Q: What does r2SCAN+rVV10 give for SbAsO4 (space group P21/m)?
A: The bulk modulus is 38 GPa.